Calculated properties

When interstitial oxygen just below the Ni/Si-terminated (010) surface of NiSi (axis convention b < a < c, θ(O) = 1.7 nm⁻², preferred site between 2.15 and 4.3 Å deep) is calculated with RPBE on rescaled rev-vdW-DF2 geometries (remark: the same calculation in rev-vdW-DF2 missed its lab check on pure metals; metastable, as a structure with a displaced host atom lies lower), the absorption energy (O taken from gaseous H2O minus H2, negative if exothermic) is 2.63 eV and the energy relative to O on the surface is 3.47 eV.